## ZnIn2S2TeSe in P1, #1
rMS-RPBEl results
directional harmonic mean hole mass ⟨1/m_h*⟩⁻¹: 0.339 m0
median optical transition energy: 5.038 eV

## ordered HfSi0.5Ge1.5 in C2, #5
OFR2 results
density of states within about 0.2 eV of the Fermi energy: 0.320 states/eV per atom

## YHf4Co5 in P4/mmm
r²SCAN results
reflectance (589 nm): 47.21 %

## CuAl2SbSe2 in I-4m2
MS-B86bl results
directional harmonic mean hole mass ⟨1/m_h*⟩⁻¹: 0.283 m0